At the r²SCAN level, La2In3 (Fdd2, No. 43) shows a field gradient Vzz (La) of 2.84 ×10²¹ V/m², a field gradient's asymmetry (La) of 0.32, a quadrupole coupling size (La) of 14.1 MHz and a highest NQR line (La) of 3.00 MHz.

According to r²SCAN, SrZrTiIr2 (I-4m2, No. 119) has a field gradient Vzz (Sr) of 3.99 ×10²¹ V/m², a field gradient's asymmetry (Sr) of 0.00, a quadrupole coupling size (Sr) of 29.4 MHz, a highest NQR line (Sr) of 4.90 MHz, a field gradient Vzz (Zr) of 9.91 ×10²¹ V/m² and a field gradient's asymmetry (Zr) of 0.00.

At the r²SCAN level, spinel indium zinc sulfide shows a field gradient Vzz (Zn) of 0.00 ×10²¹ V/m², a field gradient Vzz (In) of 0.097 ×10²¹ V/m², a field gradient's asymmetry (In) of 0.00, a quadrupole coupling size (In) of 1.82 MHz, a highest NQR line (In) of 0.303 MHz and a field gradient Vzz (S) of 4.12 ×10²¹ V/m².

At the r²SCAN level, KAgAlF6 (C2) shows a field gradient Vzz (K) of -1.18 ×10²¹ V/m², a field gradient's asymmetry (K) of 0.41, a quadrupole coupling size (K) of 1.71 MHz, a highest NQR line (K) of 0.880 MHz, a field gradient Vzz (Ag) of -23.6 ×10²¹ V/m² and a field gradient's asymmetry (Ag) of 0.35.

At the r²SCAN level, Ti5TaRh4 (P4/mmm, No. 123) shows a field gradient Vzz (Ta) of 28.1 ×10²¹ V/m², a field gradient's asymmetry (Ta) of 0.00, a quadrupole coupling size (Ta) of 2151 MHz and a highest NQR line (Ta) of 461 MHz.

According to r²SCAN, NbCuGeSi (P4/nmm) has a field gradient Vzz (Si) of -3.74 ×10²¹ V/m² and a field gradient's asymmetry (Si) of 0.00.

According to r²SCAN, ZrCo5Si3 (P63/m, No. 176) has a field gradient Vzz (Zr) of 4.56 ×10²¹ V/m², a field gradient's asymmetry (Zr) of 0.20, a quadrupole coupling size (Zr) of 19.4 MHz and a highest NQR line (Zr) of 5.77 MHz.

At the r²SCAN level, SrU2S5 (P21/c, No. 14) shows a field gradient Vzz (Sr) of 3.85 ×10²¹ V/m², a field gradient's asymmetry (Sr) of 0.36, a quadrupole coupling size (Sr) of 28.4 MHz and a highest NQR line (Sr) of 4.68 MHz.